At the LAK on r2SCAN geometries level, a Zn atom (bonded to 4 O; 3.12 Å from the defect) at an O vacancy holding one H (charge -1; as H on metal; the missing O was bonded to 4 Zn; nearest metals Zn at 1.8 Å, Zn at 1.9 Å, Zn at 2.1 Å, Zn at 2.7 Å and Zn at 3.1 Å) in amorphous In-Zn oxide (In:Zn = 1:5) (remark: such values missed their lab check; a learned potential made the glass; it may ionize in a larger cell; metals trap two of the electrons, and in HSE06 such forms are almost never as stable as charge +1) shows a ⁶⁷Zn quadrupole coupling constant (C_Q) of 14.6 MHz.

According to r²SCAN, a Zn atom (with a share of the trapped electrons; neighbours O at 1.95, 2.04 and 2.04 Å; nearest metal Ga at 2.55 Å; 1.67 Å from the defect) at an O vacancy (charge 0; the missing O was bonded to 1 Ga and 2 Zn; nearest metals Ga at 1.5 Å, Zn at 1.7 Å, Zn at 2.8 Å, In at 3.1 Å and Ga at 3.6 Å) in InGaZnO4 (amorphous, low density, 4.75 g/cm³) (remark: such values missed their lab check; a learned potential made the glass; the sign means little, as η is near 1) has a ⁶⁷Zn quadrupole coupling constant (C_Q) of -19.2 MHz and an EFG tensor asymmetry of 0.94.